DFT results

ZrTiB4 (P6/mmm), (11-20) surface, 9.3 Å film | GAM (remark: doubtful: it includes the strain energy of another functional's geometry) | surface energy: 4.37 J/m2
ilmenite-type ZnGeO3 (R-3), (10-11) surface, 16.5 Å film | DFT-r2SCAN | surface energy: 1.56 J/m2
Ca4AuSnN2 (Amm2), (110) facet, t_film = 4.3 Å | DFT (LDA) | surface energy: 1.19 J/m2
pyrite-type PtO2, (001) facet, t_film = 4.9 Å | vdW-DF3-opt2 (remark: doubtful: it includes the strain energy of another functional's geometry) | surface energy: 1.44 J/m2
Sr2RuH6 (Fm-3m), (110) facet, t_film = 5.3 Å | DFT-PBEsol | surface energy: 0.71 J/m2
Ta4TiC5 (Immm), (010) facet, t_film = 8.8 Å | PET-OMat-S (machine-learned potential) | surface energy: 1.24 J/m2
AgInBi (F-43m), (110) facet, t_film = 7.2 Å | PBEsol+D3(BJ) (remark: doubtful: it includes the strain energy of another functional's geometry) | surface energy: 0.86 J/m2
Au (Im-3m), (311) surface, 6.4 Å film | HISS (remark: doubtful: it includes the strain energy of another functional's geometry) | surface energy: 0.95 J/m2; vs measured: Au (Fm-3m): mean surface energy 1.35 J/m² (solid-vapor interface)
Sc4HfCu5 (P4/mmm), (101) facet, t_film = 9.4 Å | r2SCAN+SOC (remark: doubtful: it includes the strain energy of another functional's geometry) | surface energy: 1.85 J/m2
LiCl (P42/mnm), (110) facet, t_film = 11.6 Å | DFT (LDA) (remark: doubtful: it includes the strain energy of another functional's geometry) | surface energy: 0.60 J/m2
Fe4Pt4Ni (I4/mmm), (100) facet, t_film = 8.1 Å | DFT (LDA) (remark: doubtful: it includes the strain energy of another functional's geometry) | surface energy: 3.01 J/m2
Ta5W (Cmmm), (010) surface, 13.8 Å film | DFT-HSE06 (remark: doubtful: it includes the strain energy of another functional's geometry) | surface energy: 2.71 J/m2